First-principles data

- Mg3AlSc2Cd2 [Immm]: DFT (PBEsol) V/N 20.4 Å^3/atom
- ordered In0.5Al0.5As [Amm2], neutral Al antisite on the As site (next to 1 Al, 1 As and 2 In), 48-atom supercell: DFT (PBEsol) D(E) averaged from about 0.4 eV below to about 0.4 eV above E_F 0.299 states/eV per atom